Crystal  Space group  Theory  Plasma frequency [eV]  Rms Fermi velocity [×10⁵ m/s]  Resistivity times mean free path [×10⁻¹⁶ Ω m²]  Lowest plasma frequency [eV]  Highest plasma frequency [eV]  Resistivity times mean free path along best axis [×10⁻¹⁶ Ω m²]
LaNi2Ge2  I4/mmm  r2SCAN  4.57  4.18  11.3  4.26  5.12  10.0